Simulation summary

Formula, Symmetry, Method, Result, measured
CsLa₂Ir₆Al₂As₄, I4/mmm, DFT (r2SCAN), density 10.35 g/cm3; decomposition energy (negative if stable) 177 meV atom⁻¹; E_coh per atom 5.43 eV per atom; DOS at the Fermi level 0.69 per eV per atom, -
NaIrBi, I4/mmm, r²SCAN+rVV10, density 10.63 g/cm3; decomposition energy (negative if stable) 230 meV atom⁻¹; E_coh per atom 3.79 eV per atom; DOS at the Fermi level 0.41 per eV per atom, -
Mg₇MnInGa₇Al₈O₃₂, P1, DFT (r2SCAN), density 4.68 g/cm3; decomposition energy (negative if stable) 14 meV atom⁻¹; E_coh per atom 5.58 eV per atom, -
Sc₃Hg₂N₂, R-3m, r²SCAN+rVV10, density 8.55 g/cm3; decomposition energy (negative if stable) 22 meV atom⁻¹; E_coh per atom 4.82 eV per atom; DOS at the Fermi level 0.32 per eV per atom, -
CuGeSbTe, R3m, r²SCAN+rVV10, density 5.98 g/cm3; decomposition energy (negative if stable) 41 meV atom⁻¹; E_coh per atom 3.39 eV per atom; DOS at the Fermi level 0.17 per eV per atom, -
KBa(NH)(NH2), P21/m, vdW-DF3-opt2, density 3.33 g/cm3; decomposition energy (negative if stable) 31 meV atom⁻¹, -
Ba6Pt5Te16, C2/m, DFT (r2SCAN), density 6.78 g/cm3; decomposition energy (negative if stable) 75 meV atom⁻¹; E_coh per atom 3.96 eV per atom, -
orthorhombic YF₃, -, DFT (r2SCAN), density 5.06 g/cm3; decomposition energy (negative if stable) -1051 meV atom⁻¹; E_coh per atom 6.18 eV per atom, "density = 5.07 g/cm³, cohesive energy = 6.14 eV per atom (heats of formation)"
Zr₈Ni₉Sn₈, F-43m, DFT (r2SCAN), density 7.93 g/cm3; E_coh per atom 5.23 eV per atom; DOS at the Fermi level 0.157 per eV per atom, -
Cd2Zn5I12, P21/m, r²SCAN+rVV10, density 5.02 g/cm3; decomposition energy (negative if stable) 27 meV atom⁻¹; E_coh per atom 2.12 eV per atom, -
ZnCo₂N₂, P-3m1, DFT (r2SCAN), density 7.61 g/cm3; decomposition energy (negative if stable) 310 meV atom⁻¹; E_coh per atom 3.83 eV per atom; DOS at the Fermi level 0.21 per eV per atom, -
Sc₅GaN₅, P4/mmm, DFT (r2SCAN), density 4.61 g/cm3; E_coh per atom 6.11 eV per atom; DOS at the Fermi level 0.224 per eV per atom, -
Rh2InSb, Fm-3m, DFT (r2SCAN), density 10.82 g/cm3; decomposition energy (negative if stable) 255 meV atom⁻¹; E_coh per atom 4.23 eV per atom; DOS at the Fermi level 0.79 per eV per atom, -
NiAs₂O₆, P-31m, r²SCAN+U, density 5.76 g/cm3; decomposition energy (negative if stable) -52 meV atom⁻¹, -
BaTiW₂₉Al₄Ge₂B₃₂, Cmmm, DFT (r2SCAN), density 13.07 g/cm3; decomposition energy (negative if stable) 27 meV atom⁻¹; E_coh per atom 7.03 eV per atom; DOS at the Fermi level 0.27 per eV per atom, -
CaSc₂Zr₆C₄O₈, P-3m1, DFT (r2SCAN), density 4.65 g/cm3; E_coh per atom 7.13 eV per atom, -